LDA run on MoAsF (R3m) finished: mean atomic volume = 15.3 A^3/atom
PBE run on zinc-blende SnC finished: VRH shear modulus G = 87.25 GPa, Hill-averaged Young's modulus = 208.8 GPa, single-crystal elastic constant C11 = 192.3 GPa, single-crystal elastic constant C12 = 76.14 GPa, single-crystal elastic constant C44 = 114.6 GPa
PBEsol run on double perovskite OsLiBa2O6 finished: electronic density of states near the Fermi level (within about 0.2 eV) = 0.503 states/eV per atom
PBEsol run on ZrP2S6 (Fdd2), under biaxial strain of -1.2% in the (100) plane finished: mean atomic volume = 27.2 A^3/atom
PBEsol run on WZrN2 (R-3m) finished: density = 11.67 g/cc, mean distance to the closest neighbouring atom = 2.194 Å, length of lattice vector a = 3.154 Å, cell length c = 15.03 Å, mean distance d_avg of the 6 nearest atoms from the Zr site = 2.242 Å
GFN1-xTB (tight binding) run on InGa2As3 (P3m1) finished: mean atomic volume = 24.6 A^3/atom
MACE-MPA-0 (machine-learned potential) run on Co4WTi (F-43m) finished: mean atomic volume = 12.2 A^3/atom
PBE run on CuPt-ordered GaInSb2 finished: mean atomic volume = 33.2 A^3/atom
PBE run on Cd2Rb4CS2 (P4/mmm), under 1.5 GPa pressure finished: mean atomic volume = 28.8 A^3/atom
r²SCAN run on Mg3CdS3Te (P3m1), +2% biaxial strain parallel to (0001), zero out-of-plane strain finished: harmonic average of the effective mass of holes over crystal directions = 0.519 m₀, E_strain = 7.049 meV/atom, mean in-plane normal stress in the tension-positive convention = 2.221 GPa
PET-OMat-S+D3(BJ) (machine-learned potential) run on GaP (F-43m), constrained to the GaAs lattice finished: longitudinal wave speed cL in a polycrystal = 5.285 km s⁻¹, transverse acoustic velocity vT in polycrystalline form = 3.486 km s⁻¹, Debye characteristic temperature from elastic data = 399.7 K [experimental value: unstrained GaP (F-43m): longitudinal speed of sound 6.32 km/s (298 K), transverse speed of sound 3.75 km/s; unstrained GaP (cubic, F-43m): Debye temperature 445 K (300 K)]
PET-OMat-S (machine-learned potential) run on CsCl-type AgF, under biaxial strain of -2% in the (001) plane finished: lowest zone-centre optic mode frequency (negative when imaginary) = 131.2 cm^-1
r²SCAN run on C (R-3) finished: lowest zone-centre optic mode frequency (negative when imaginary) = 730.4 cm^-1, average electronic part of the relative permittivity = 7.101, zero-frequency electronic refractive index (directional average) = 2.665, signed birefringence (nε − nω) = -0.055 [experimental value: C (graphite, P63/mmc): size of the birefringence 0.5 (single crystal); C (phase not stated): electronic permittivity 5.5, refractive index 2.42 (at 589 nm, 4-coordinate polymorph)]
r²SCAN run on LuCoGa5 (P4/mmm), -2% uniaxial strain along [001] finished: electronic density of states near the Fermi level (within about 0.2 eV) = 0.257 states/eV per atom, E_strain = 3.407 meV/atom, stress along the uniaxial loading direction (positive for tension) = -3.338 GPa
LAK run on Co3FeS8 (R-3) finished: magnetic moment per atom = 0.25 Bohr magnetons per atom
PBEsol run on HfSn2GeO8 (Pmmm), -1.6% biaxial strain in the (100) plane finished: longest Ge–X distance (X = first-shell neighbor) = 1.987 Å, strain along the (100) plane normal = 1.152 %